{"compound": "amorphous 4:1:1 indium-gallium-zinc oxide", "system": "O atom (bonded to 3 In; to 4 In without the defect; 2.93 Å from the defect) at an O vacancy holding one H (charge +1; as H on metal; the missing O was bonded to 2 In and 1 Ga; nearest metals In at 2.0 Å, In at 2.2 Å, Ga at 2.9 Å, In at 3.3 Å and In at 3.9 Å)", "method": "HSE06 on r²SCAN geometries", "remark": "such values missed their lab check; a learned potential made the glass; includes a lasting rearrangement of the glass", "quadrupole coupling C_Q of ¹⁷O [MHz]": 4.07}
{"compound": "amorphous InGaZnO4 of low density (4.75 g/cm³)", "system": "O atom (bonded to 2 In and 1 Ga; 3.37 Å from the defect) at an O vacancy (charge +2; the missing O was bonded to 3 In; nearest metals In at 2.3 Å, In at 2.5 Å, In at 2.7 Å, Ga at 3.2 Å and Ga at 3.6 Å)", "method": "r2SCAN meta-GGA", "remark": "such values missed their lab check; a learned potential made the glass", "quadrupole coupling C_Q of ¹⁷O [MHz]": 4.45, "field-gradient asymmetry η": 0.67}
{"compound": "amorphous In-Ga-Zn oxide (In:Ga:Zn = 4:2:3)", "system": "O atom (bonded to 2 In and 2 Zn; 3.06 Å from the defect) at an O vacancy holding one H (charge -1; as H on metal; the missing O was bonded to 2 In and 1 Zn; nearest metals In at 1.7 Å, In at 2.1 Å, Zn at 2.1 Å, In at 3.4 Å and In at 3.5 Å)", "method": "HSE06 on r²SCAN geometries", "remark": "such values missed their lab check; a learned potential made the glass; metals trap two of the electrons, and in HSE06 such forms are almost never as stable as charge +1", "quadrupole coupling C_Q of ¹⁷O [MHz]": 1.98}
{"compound": "amorphous In-Ga-Zn oxide (In:Ga:Zn = 1:4:1)", "system": "O atom (bonded to 1 In, 1 Ga and 2 Zn; 3.78 Å from the defect) at an O vacancy holding two H (charge +2; as one H on metal and a hydroxyl; the missing O was bonded to 3 Ga; nearest metals Ga at 1.8 Å, Ga at 2.4 Å, Ga at 2.8 Å, Ga at 2.9 Å and Ga at 3.1 Å)", "method": "LAK on r²SCAN geometries", "remark": "such values missed their lab check; a learned potential made the glass", "quadrupole coupling C_Q of ¹⁷O [MHz]": -2.84}